Computed values

Al2MgO8Sc2Zn (Imm2) by B3LYP (remark: doubtful: it includes the strain energy of another functional's geometry) -> energy of mixing from ScZnAlO4 and ScMgAlO4 in the Imma structure -1.203 meV/atom